Computed values

| formula | space group | system | method | remark | result |
|---|---|---|---|---|---|
| TiSiC₂ | R3m | biaxially strained by -0.75% in the (0001) plane | PBEsol | without LO-TO splitting | highest zone-center phonon frequency 759 cm⁻¹ |
| MgZrBi₂ | R3̄m | +1% strain applied along the [0001] axis | PBEsol | - | mean transverse strain -0.409 % |
| Cr₂CN | P6̄m2 | +2.4% (101̄0) biaxial strain, out-of-plane dimension fixed | PBE | - | calculated band gap 0.0 eV |
| VSeO4 | P21/c | - | r²SCAN | - | largest spin moment on one atom 1.060 μB |